DFT results

Calculations on the band of the Si-O stretch of OH bonded to Hf and Si (one mode per cell) at the reacting site after the step O-Hf(OMe)3* + H2S → O-Hf(OMe)2(SH)* + MeOH (earlier: Hf(OMe)4 monomer binds at O-H and loses OMe as MeOH) on OH-terminated α-cristobalite SiO2(101) with 4.9 single Si-OH groups per nm² (1.6 nm² cell) with rev-vdW-DF2 (remark: not checked against measurements; the product may have lower forms; less sure, as it couples to atoms that were held) yield an IR intensity per cell with the field normal to the surface of 30 km/mol.